Computed values

r²SCAN predicts that ordered NbW₂.₅Mo₂.₅ (C2/m, No. 12) has a magnetization M of 0.00 Bohr magnetons per atom.
r²SCAN predicts that Ag₂CuSbTe₄ (I4̄2m, No. 121) has a magnetization M of 0.00 Bohr magnetons per atom.